Calculated properties

crystal & symmetry & system & functional & mean distance to the nearest neighbour [Å] & distance between the film's outermost nuclei [Å] & shortest distance between two atoms [Å] \\
\hline
Ca$_{3}$Zn$_{2}$Si$_{4}$ & C2/m & (110) surface, 7.7 Å thick layer & r2SCAN & 2.546 & 6.240 & 2.305 \\